DFT results

Calculations on reacted butanal (inserted into a surface Si-Si bond) on Si(100)-(2×1) with the dangling bond of every dimer atom saturated by one Cl (areal coverage of 0.85 per square nanometer) with r²SCAN on r²SCAN+rVV10 geometries (remark: other products may be lower) yield a vacuum-level shift upon adsorption (vs. the adsorbate-free surface) of -0.37 eV. With r²SCAN on r²SCAN+rVV10 geometries, we obtain for the adsorbed product of the step O-SiMe2(NMe2)* + H → O-SiMe2* + HNMe2 (earlier: SiMe2(NMe2)2 binds at O-H and loses NMe2 as HNMe2) on α-cristobalite SiO2(101) surface with 4.9 single silanol groups per nm² (areal coverage of 0.61 per square nanometer) (remark: the product may have lower forms) a vacuum-level shift upon adsorption (vs. the adsorbate-free surface) of -0.38 eV.